Calculated properties

compound; symmetry; method; density of states N(E) averaged over approximately E_F ± 0.4 eV [states/eV per atom]
Al; I4/mmm; r2SCAN+SOC; 0.362